ZrCu₂Te₃ (#12) | PBEsol | mean distance from Zr to its 9 nearest neighbours 2.921 Å